formula & symmetry & theory & remark & energy relative to the composition-weighted average of Ba$_4$BiTe$_2$Br and Ca$_4$BiTe$_2$Br in their I4/mmm forms [meV/atom] \\
\hline
Ba$_2$BiBrCa$_2$Te$_2$ & I4/mmm, #139 & LDA & doubtful: it includes the strain energy of another functional's geometry & 69.99 \\